First-principles data

| crystal | symmetry | functional | resistivity at 300 K [μΩ cm] |
|---|---|---|---|
| Ru4CuAl5 | P-6m2 | r2SCAN meta-GGA | 9.5 |
| tetragonal RhNi2Al3 | P4/mmm | r2SCAN meta-GGA | 8.4 |
| tetragonal Y2NiPtC | P4/mmm | GGA-PBEsol | 26.3 |
| orthorhombic MgTaPt2 | Pmm2 | r2SCAN meta-GGA | 25.6 |